crystal	symmetry	case	method	remark	theoretical band-gap energy [eV]	expt.
PdTeO3	P21/m, #11	-	evGW0@r2SCAN	-	1.97	-
Sr3SnS4	Pmm2	at 6 GPa	vdW-DF	doubtful	0.81	-
Pd	-	-1.5% equibiaxial strain in (111)	PBEsol+DMFT	-	0.00	unstrained Pd (Fm-3m): band gap = 0 eV (a metal, no gap)
ZrMoN	P4/nmm, #129	-	r2SCAN-L	-	0.00	-
Ba2GaTaO6	Fm-3m, #225	-	GW (G₀W₀@HSE06)	-	6.07	-
Ca3Zn3S5Se	P3m1, #156	-	DFT (r2SCAN)	-	2.20	-
La5Ta2O12	C2/m, #12	-	HISS+SOC	doubtful: a missing or small moment may come from starting with too little spin, or none	0.00	-
TaMo8	I4/mmm, #139	-	M11-L	-	0.00	-